Calculated properties

Q: What does r²SCAN give for full-Heusler Ru<sub>2</sub>VGa?
A: The shear modulus is 131 GPa and the Young's modulus is 337 GPa.